Crystal	Space group	Case	Theory	Remark	Result	experiment
W₂RuFe₃	Ama2	under biaxial strain of -1% in the (010) plane	MACE-MPA-0 (machine-learned potential)	-	volume 12.7 Å³/atom	-
NbMo	Pm-3m	-	MACE-MPA-0 (machine-learned potential)	-	energy of formation -0.12 eV/atom	-
Li₂Ag₄O₃	P3̄m1	pressurized to 4 GPa	GGA-PBEsol	-	theoretical band gap 0.00 eV	-
α-SnS	Pnma	-	HSE06@PBE	doubtful	theoretical band gap 1.34 eV	band gap = 1.1 eV (herzenbergite, indirect)
AuCd-type MoIr	-	uniaxial strain ε = +2% along [010]	SevenNet-0 (machine-learned potential)	-	energy relative to the unstrained cell 3.743 meV/atom; uniaxial stress, positive in tension 3.629 GPa	-
ScAu₂	I4/mmm	-	PET-OMat-S (machine-learned potential)	without LO-TO splitting	top optical phonon 207 cm-1	-
TaNbO₅	Pmn2₁	-	PET-MAD-S 1.6 (machine-learned potential)	-	volume 13.9 Å³/atom	-
TiS₂	-	2D sheet	MS2	-	electron affinity 6.02 eV	-